First-principles data

When KCsSe in F-43m, #216 is calculated with DFT-PBEsol, the lowest q = 0 optical phonon frequency ν_opt (minus sign if imaginary) is 85.14 cm-1, the mean electronic dielectric constant ε∞ is 3.535, the n∞ (orientational average) is 1.880 and the refractive index difference ne − no is 0.000.

We ran DFT-PBEsol on CdPbSeTe in R3m, #160 and found that its lowest q = 0 optical phonon frequency ν_opt (minus sign if imaginary) is 60.50 cm-1.